compound; theory; VBM of the film relative to the substrate [eV]; CBM of the film relative to the substrate [eV]
cubic calcium sulfide (100)/perovskite calcium stannate (010) stack; r2SCAN+rVV10 with HSE06 band edges; 1.68; 0.868
P-3m1 HfS2(0001) on C2/m AlNbO4(001); r2SCAN+rVV10 with HSE06 band edges; 1.40; -1.86